DFT results

1. cubic ZrNi$_4$In (F$\bar{4}$3m, No. 216), substitutional palladium on the nickel site, 1/16 substitution: r2SCAN substitution energy -0.11 eV
2. monoclinic RbKLiAs (P2$_1$/m, No. 11): HSE06 (remark: doubtful) hole mass (harmonic mean over directions) 3.784 m_e
3. trigonal KInBr$_3$ (P$\bar{3}$, No. 147), substitutional silicon on the indium site (site 2 of 2), 1/8 substitution: r2SCAN substitution energy 2.38 eV
4. monoclinic NbRh(0 1 0) slab (P2$_1$/m, No. 11), film 9.1 angstroms in thickness: LDA (remark: doubtful: it includes the strain energy of another functional's geometry) surface energy 2.65 J/m²
5. monoclinic Ca$_3$V$_2$O$_8$ (C2/m, No. 12): B3LYP computed widest gap near the Fermi level 5.465 eV, computed gap between filled and empty levels 5.465 eV; vs observed: Ca3V2O8 (R3c): optical gap 3.5 eV (fundamental absorption boundary, optical absorption)
6. monoclinic Rb$_4$IrO$_4$(0 1 0) slab (C2/m, No. 12), film 12.9 angstroms in thickness: r2SCAN (remark: doubtful: two programs disagree under PBEsol) magnetic moment 0.33 μB per atom
7. orthorhombic Mg$_2$HgS$_3$ (Fdd2, No. 43): optB88-vdW (remark: doubtful: it includes the strain energy of another functional's geometry) formation energy -1.11 eV per atom
8. monoclinic IrPt$_2$Al$_4$ (C2/m, No. 12): PBEsol density of states within about 0.4 eV of the Fermi level 0.143 states/eV per atom
9. monoclinic Ca$_2$GaGeAs (P2$_1$/m, No. 11), substitutional antimony on the germanium site, 1/6 substitution: HSE06 substitution energy -0.47 eV
10. Ta3Nb3Ga2N2 (Cm): PET-OMat-S (machine-learned potential) formation energy -0.68 eV per atom
11. tetragonal SrMg$_4$ (I4/m, No. 87): PET-OMAD-S (machine-learned potential) bulk modulus 25 GPa
12. orthorhombic YPdGe$_2$(0 0 1) slab (Cmcm, No. 63), film 6.4 angstroms in thickness: PBEsol computed band gap 0.00 eV